Relaxed structures from a DFT study of Ru at the Σ19 (331)[1-10] symmetric tilt grain boundary in fcc Cu

They can include metastable forms and reference structures, such as a clean host or a free molecule. Learned potentials proposed many of the starting structures, and made any amorphous part.

A slab (Cu223Ru), relaxed in r2SCAN with the first 40 atoms held:
224
Lattice="10.1135 0 0 5.0567 11.0209 0 0 0 35.09" pbc="T T F"
Cu 2.552 3.727 16.193
Cu 5.08 3.727 16.193
Cu 7.609 3.727 16.193
Cu 10.136 3.727 16.193
Cu 6.344 9.017 16.222
Cu 8.873 9.017 16.222
Cu 11.401 9.017 16.222
Cu 13.929 9.017 16.222
Cu 5.08 7.002 16.866
Cu 7.609 7.002 16.866
Cu 10.136 7.002 16.866
Cu 12.665 7.002 16.866
Cu 1.288 1.802 16.977
Cu 3.816 1.802 16.977
Cu 6.344 1.802 16.977
Cu 8.873 1.802 16.977
Cu 3.816 5.092 17.889
Cu 6.344 5.092 17.889
Cu 8.873 5.092 17.889
Cu 11.401 5.092 17.889
Cu 6.344 10.6 18.014
Cu 8.873 10.6 18.014
Cu 11.401 10.6 18.014
Cu 13.929 10.6 18.014
Cu 3.816 7.354 18.901
Cu 6.344 7.354 18.901
Cu 8.873 7.354 18.901
Cu 11.401 7.354 18.901
Cu 2.552 1.525 19.023
Cu 5.08 1.525 19.023
Cu 7.609 1.525 19.023
Cu 10.136 1.525 19.023
Cu 3.816 3.534 19.698
Cu 6.344 3.534 19.698
Cu 8.873 3.534 19.698
Cu 11.401 3.534 19.698
Cu 5.08 9.261 19.727
Cu 7.609 9.261 19.727
Cu 10.136 9.261 19.727
Cu 12.665 9.261 19.727
Cu 1.29 0.406 6.471
Cu 3.819 0.406 6.471
Cu 6.346 0.406 6.471
Cu 8.875 0.406 6.471
Cu 5.083 5.935 6.475
Cu 7.611 5.935 6.475
Cu 10.14 5.935 6.474
Cu 12.668 5.935 6.474
Cu 3.819 3.914 7.165
Cu 6.347 3.915 7.166
Cu 8.876 3.914 7.166
Cu 11.404 3.914 7.165
Cu 5.082 9.422 7.181
Cu 7.611 9.422 7.181
Cu 10.139 9.422 7.181
Cu 12.667 9.422 7.181
Cu 2.553 1.916 7.946
Cu 5.082 1.916 7.946
Cu 7.61 1.916 7.946
Cu 10.138 1.915 7.946
Cu 3.817 7.436 7.968
Cu 6.346 7.436 7.968
Cu 8.874 7.436 7.968
Cu 11.402 7.436 7.968
Cu 2.552 5.366 8.826
Cu 5.081 5.366 8.826
Cu 7.609 5.366 8.826
Cu 10.138 5.366 8.825
Cu 6.345 10.882 8.837
Cu 8.873 10.883 8.838
Cu 11.401 10.883 8.838
Cu 13.93 10.882 8.837
Cu 3.816 3.309 9.616
Cu 6.344 3.309 9.617
Cu 8.873 3.309 9.617
Cu 11.401 3.309 9.616
Cu 5.08 8.853 9.646
Cu 7.609 8.852 9.646
Cu 10.137 8.852 9.646
Cu 12.665 8.853 9.646
Cu 3.816 6.823 10.445
Cu 6.345 6.823 10.445
Cu 8.873 6.822 10.444
Cu 11.401 6.822 10.444
Cu 2.552 1.296 10.456
Cu 5.08 1.296 10.457
Cu 7.609 1.296 10.456
Cu 10.137 1.295 10.457
Cu 2.552 4.757 11.241
Cu 5.08 4.758 11.242
Cu 7.609 4.757 11.241
Cu 10.137 4.757 11.241
Cu 6.345 10.309 11.304
Cu 8.873 10.309 11.305
Cu 11.401 10.31 11.305
Cu 13.93 10.31 11.304
Cu 1.288 2.721 12.088
Cu 3.816 2.721 12.087
Cu 6.345 2.721 12.087
Cu 8.873 2.721 12.087
Cu 5.08 8.292 12.1
Cu 7.609 8.292 12.099
Cu 10.137 8.291 12.1
Cu 12.665 8.292 12.099
Cu 3.816 6.219 12.858
Cu 6.345 6.219 12.859
Cu 8.873 6.219 12.858
Cu 11.402 6.219 12.857
Cu 2.552 0.717 12.971
Cu 5.08 0.717 12.972
Cu 7.609 0.717 12.971
Cu 10.137 0.717 12.972
Cu 2.553 4.171 13.688
Cu 5.082 4.171 13.688
Cu 7.61 4.171 13.688
Cu 10.138 4.171 13.688
Cu 6.345 9.752 13.807
Cu 8.874 9.752 13.808
Cu 11.401 9.752 13.808
Cu 13.93 9.752 13.807
Cu 5.083 7.679 14.487
Cu 7.611 7.68 14.487
Cu 10.14 7.679 14.487
Cu 12.668 7.679 14.487
Cu 1.29 2.16 14.576
Cu 3.818 2.16 14.575
Cu 6.347 2.16 14.575
Cu 8.875 2.16 14.575
Cu 3.817 5.635 15.271
Cu 6.346 5.635 15.272
Cu 8.874 5.635 15.271
Cu 11.403 5.635 15.271
Cu 2.552 0.103 15.59
Cu 5.081 0.103 15.591
Cu 7.609 0.103 15.589
Cu 10.138 0.103 15.591
Cu 5.08 5.649 20.295
Cu 7.608 5.648 20.299
Cu 10.137 5.65 20.296
Cu 12.666 5.649 20.297
Cu 1.288 0.155 20.625
Cu 3.816 0.156 20.624
Cu 6.345 0.157 20.623
Cu 8.873 0.156 20.625
Cu 3.816 7.696 21.319
Cu 6.342 7.696 21.319
Cu 8.872 7.693 21.319
Cu 11.4 7.693 21.32
Cu 2.551 2.19 21.414
Cu 5.079 2.191 21.414
Cu 7.608 2.191 21.413
Cu 10.137 2.189 21.417
Cu 3.814 4.269 22.092
Cu 6.342 4.27 22.091
Cu 8.872 4.268 22.092
Cu 11.399 4.267 22.091
Cu 5.078 9.71 22.217
Cu 7.607 9.709 22.218
Cu 10.135 9.71 22.212
Cu 12.664 9.71 22.219
Cu 5.079 6.259 22.92
Cu 7.606 6.253 22.917
Cu 10.136 6.251 22.918
Cu 12.666 6.254 22.917
Cu 1.287 0.73 23.045
Cu 3.812 0.731 23.039
Cu 6.347 0.732 23.04
Cu 8.871 0.731 23.045
Cu 2.549 2.805 23.799
Cu 5.081 2.801 23.799
Cu 7.611 2.804 23.799
Cu 10.137 2.8 23.805
Cu 3.814 8.258 23.817
Cu 6.345 8.259 23.817
Cu 8.871 8.255 23.81
Cu 11.401 8.255 23.81
Cu 3.819 4.823 24.584
Cu 6.34 4.823 24.585
Cu 8.87 4.825 24.585
Cu 11.402 4.826 24.585
Cu 5.079 10.296 24.667
Cu 7.606 10.297 24.672
Cu 10.136 10.297 24.651
Cu 12.667 10.298 24.673
Cu 3.804 1.339 25.449
Cu 6.356 1.34 25.45
Cu 5.08 6.823 25.436
Cu 7.605 6.817 25.429
Cu 10.136 6.817 25.428
Cu 12.669 6.816 25.428
Cu 1.286 1.324 25.46
Cu 8.874 1.325 25.461
Cu 2.55 3.384 26.231
Cu 5.08 3.374 26.23
Cu 7.609 3.384 26.231
Cu 10.136 3.381 26.227
Cu 6.344 8.85 26.269
Cu 8.862 8.83 26.261
Cu 11.411 8.831 26.262
Cu 13.929 8.85 26.269
Cu 3.818 5.42 27.095
Cu 6.343 5.42 27.096
Cu 8.874 5.427 27.098
Cu 11.4 5.427 27.097
Cu 5.081 10.931 27.139
Ru 10.138 10.912 27.149
Cu 7.593 10.936 27.163
Cu 12.683 10.937 27.164
Cu 1.283 1.931 27.898
Cu 3.809 1.931 27.923
Cu 6.352 1.93 27.924
Cu 8.879 1.931 27.899
Cu 5.081 7.388 27.922
Cu 7.601 7.387 27.915
Cu 10.137 7.39 27.919
Cu 12.673 7.389 27.913
Cu 2.549 3.949 28.6
Cu 5.081 3.938 28.593
Cu 7.612 3.948 28.6
Cu 10.137 3.944 28.592
Cu 6.34 9.399 28.622
Cu 13.937 9.399 28.622
Cu 8.856 9.393 28.658
Cu 11.421 9.395 28.658

A slab (Cu223Ru), relaxed in r2SCAN with the first 40 atoms held:
224
Lattice="10.1135 0 0 5.0567 11.0209 0 0 0 35.09" pbc="T T F"
Cu 2.552 3.727 16.193
Cu 5.08 3.727 16.193
Cu 7.609 3.727 16.193
Cu 10.136 3.727 16.193
Cu 6.344 9.017 16.222
Cu 8.873 9.017 16.222
Cu 11.401 9.017 16.222
Cu 13.929 9.017 16.222
Cu 5.08 7.002 16.866
Cu 7.609 7.002 16.866
Cu 10.136 7.002 16.866
Cu 12.665 7.002 16.866
Cu 1.288 1.802 16.977
Cu 3.816 1.802 16.977
Cu 6.344 1.802 16.977
Cu 8.873 1.802 16.977
Cu 3.816 5.092 17.889
Cu 6.344 5.092 17.889
Cu 8.873 5.092 17.889
Cu 11.401 5.092 17.889
Cu 6.344 10.6 18.014
Cu 8.873 10.6 18.014
Cu 11.401 10.6 18.014
Cu 13.929 10.6 18.014
Cu 3.816 7.354 18.901
Cu 6.344 7.354 18.901
Cu 8.873 7.354 18.901
Cu 11.401 7.354 18.901
Cu 2.552 1.525 19.023
Cu 5.08 1.525 19.023
Cu 7.609 1.525 19.023
Cu 10.136 1.525 19.023
Cu 3.816 3.534 19.698
Cu 6.344 3.534 19.698
Cu 8.873 3.534 19.698
Cu 11.401 3.534 19.698
Cu 5.08 9.261 19.727
Cu 7.609 9.261 19.727
Cu 10.136 9.261 19.727
Cu 12.665 9.261 19.727
Cu 1.291 0.406 6.471
Cu 3.82 0.406 6.471
Cu 6.348 0.406 6.471
Cu 8.876 0.406 6.471
Cu 5.084 5.934 6.475
Cu 7.612 5.934 6.475
Cu 10.141 5.934 6.475
Cu 12.669 5.934 6.475
Cu 3.82 3.914 7.166
Cu 6.348 3.914 7.166
Cu 8.877 3.914 7.166
Cu 11.405 3.914 7.166
Cu 5.083 9.421 7.181
Cu 7.612 9.421 7.181
Cu 10.14 9.421 7.181
Cu 12.668 9.421 7.181
Cu 2.554 1.915 7.946
Cu 5.082 1.915 7.947
Cu 7.611 1.915 7.947
Cu 10.139 1.915 7.946
Cu 3.818 7.436 7.968
Cu 6.347 7.435 7.968
Cu 8.875 7.436 7.968
Cu 11.403 7.435 7.968
Cu 2.553 5.366 8.826
Cu 5.082 5.366 8.826
Cu 7.61 5.365 8.825
Cu 10.139 5.366 8.826
Cu 6.346 10.882 8.838
Cu 8.874 10.882 8.838
Cu 11.402 10.882 8.838
Cu 13.931 10.882 8.838
Cu 3.817 3.309 9.617
Cu 6.345 3.309 9.617
Cu 8.874 3.309 9.617
Cu 11.402 3.309 9.617
Cu 5.081 8.852 9.646
Cu 7.609 8.852 9.646
Cu 10.138 8.852 9.646
Cu 12.666 8.852 9.646
Cu 3.817 6.822 10.444
Cu 6.346 6.822 10.445
Cu 8.874 6.822 10.444
Cu 11.402 6.822 10.445
Cu 2.553 1.295 10.456
Cu 5.081 1.295 10.457
Cu 7.61 1.295 10.457
Cu 10.138 1.295 10.457
Cu 2.552 4.756 11.242
Cu 5.081 4.757 11.241
Cu 7.61 4.756 11.241
Cu 10.138 4.756 11.242
Cu 6.346 10.309 11.304
Cu 8.874 10.309 11.305
Cu 11.402 10.309 11.305
Cu 13.931 10.309 11.305
Cu 1.289 2.72 12.088
Cu 3.817 2.721 12.088
Cu 6.345 2.721 12.088
Cu 8.874 2.72 12.088
Cu 5.081 8.291 12.099
Cu 7.609 8.291 12.1
Cu 10.138 8.292 12.099
Cu 12.666 8.291 12.099
Cu 3.817 6.218 12.857
Cu 6.345 6.218 12.859
Cu 8.873 6.218 12.857
Cu 11.402 6.219 12.858
Cu 2.553 0.716 12.971
Cu 5.081 0.716 12.972
Cu 7.61 0.716 12.972
Cu 10.138 0.716 12.971
Cu 2.553 4.171 13.689
Cu 5.081 4.171 13.688
Cu 7.611 4.171 13.688
Cu 10.139 4.171 13.689
Cu 6.345 9.751 13.807
Cu 8.874 9.751 13.807
Cu 11.403 9.752 13.808
Cu 13.931 9.751 13.807
Cu 5.083 7.679 14.487
Cu 7.612 7.679 14.487
Cu 10.14 7.679 14.487
Cu 12.669 7.679 14.486
Cu 1.291 2.159 14.575
Cu 3.818 2.159 14.575
Cu 6.347 2.159 14.576
Cu 8.876 2.16 14.575
Cu 3.818 5.635 15.27
Cu 6.346 5.635 15.271
Cu 8.875 5.636 15.271
Cu 11.403 5.636 15.271
Cu 2.553 0.102 15.59
Cu 5.081 0.102 15.591
Cu 7.61 0.103 15.592
Cu 10.138 0.103 15.59
Cu 5.08 5.647 20.299
Cu 7.608 5.647 20.299
Cu 10.137 5.648 20.296
Cu 12.665 5.648 20.296
Cu 1.288 0.159 20.62
Cu 3.817 0.157 20.625
Cu 6.345 0.156 20.621
Cu 8.873 0.157 20.625
Cu 3.816 7.694 21.317
Cu 6.343 7.691 21.321
Cu 8.87 7.692 21.318
Cu 11.4 7.693 21.318
Cu 2.551 2.191 21.417
Cu 5.081 2.192 21.416
Cu 7.606 2.192 21.416
Cu 10.137 2.191 21.416
Cu 3.814 4.269 22.098
Cu 6.342 4.269 22.096
Cu 8.87 4.267 22.097
Cu 11.399 4.269 22.095
Cu 5.081 9.709 22.212
Cu 7.605 9.709 22.211
Cu 10.135 9.709 22.213
Cu 12.663 9.71 22.213
Cu 5.078 6.256 22.925
Cu 7.608 6.254 22.925
Cu 10.133 6.255 22.917
Cu 12.666 6.256 22.918
Cu 1.286 0.727 23.04
Cu 3.816 0.73 23.04
Cu 6.343 0.733 23.041
Cu 8.87 0.73 23.04
Cu 2.552 2.8 23.801
Cu 5.079 2.802 23.806
Cu 7.609 2.802 23.807
Cu 10.136 2.801 23.801
Cu 3.819 8.262 23.809
Cu 6.344 8.257 23.816
Cu 8.868 8.262 23.809
Cu 11.401 8.256 23.809
Cu 3.817 4.828 24.594
Cu 6.343 4.826 24.59
Cu 8.87 4.827 24.594
Cu 11.4 4.829 24.579
Cu 5.077 10.295 24.663
Cu 7.609 10.296 24.663
Cu 10.14 10.292 24.663
Cu 12.66 10.293 24.664
Cu 5.081 6.822 25.439
Cu 7.607 6.822 25.438
Cu 10.123 6.838 25.426
Cu 12.678 6.838 25.427
Cu 1.287 1.32 25.451
Cu 3.821 1.318 25.451
Cu 6.344 1.326 25.458
Cu 8.867 1.319 25.453
Cu 2.564 3.355 26.228
Cu 5.08 3.379 26.234
Cu 7.607 3.378 26.235
Cu 10.123 3.354 26.228
Cu 11.4 8.844 26.268
Cu 6.344 8.853 26.262
Cu 8.871 8.857 26.268
Cu 13.929 8.857 26.269
Cu 3.831 5.427 27.126
Cu 6.344 5.423 27.103
Cu 8.857 5.427 27.126
Ru 11.4 5.405 27.115
Cu 5.081 10.937 27.136
Cu 7.607 10.937 27.135
Cu 10.139 10.929 27.134
Cu 12.664 10.928 27.134
Cu 1.287 1.912 27.902
Cu 3.824 1.909 27.896
Cu 6.344 1.909 27.905
Cu 8.864 1.907 27.899
Cu 5.085 7.41 27.917
Cu 7.603 7.411 27.916
Cu 10.128 7.413 27.945
Cu 12.673 7.412 27.947
Cu 2.571 3.909 28.641
Cu 5.086 3.915 28.603
Cu 7.602 3.914 28.603
Cu 10.117 3.908 28.641
Cu 6.345 9.428 28.612
Cu 8.87 9.436 28.622
Cu 11.403 9.425 28.616
Cu 13.934 9.434 28.623
